* homogeneous gas-phase protolytic reaction between Sn(CH3O)2(CH3)2 and CH3OH producing Sn(CH3O)3(CH3) and CH4: PBE0-D3(BJ)//ωB97X-D3(BJ) enthalpy of reaction at 298 K -38.8 kJ/mol
* unmodified rhodium (111), ordered monolayer of the thiol C12H23F3S (R-SH → RS* + ½ H2, R = 12,12,12-trifluorododecyl), 3.22 molecules per nm², 1 per cell: r2SCAN+rVV10 on rev-vdW-DF2 geometries (remark: not checked against measurements) per-molecule reaction energy ΔE_r (from the uncoated surface and gaseous reactant, ΔE_r < 0 favorable) -3.27 eV, work function of the surface without the monolayer 5.26 eV
* ferroelectric orthorhombic hafnium dioxide, W_{Hf}, charge +1, spin 1/2, about C1 symmetry, nucleus: Hf with 7 O at 2.02 to 2.24 Å, 3.39 Å from the atom with the most spin: HSE (remark: hardly checked against measurements for such a metal; the electron may be partly the host's own; the isotropic part lacks core polarization) Hf-177 isotropic HFCC 13.0 MHz, ¹⁷⁷Hf anisotropic hyperfine parameter b (A∥ = a + 2b) 0.62 MHz
* diamond-cubic germanium, (Sb_{Ge}–Si_{Ge}) defect complex, at the measured lattice, charge +1, atom: Ge with 3 Ge at 2.44 to 2.45 Å and 1 Sb at 2.63 Å, 2.6 Å from the defect: HSE06 ΔSCF on r2SCAN geometries (remark: such values missed their lab check; one k-point can split like atoms by about 0.3 eV) ΔE_B(Ge 2p) relative to the perfect crystal 0.45 eV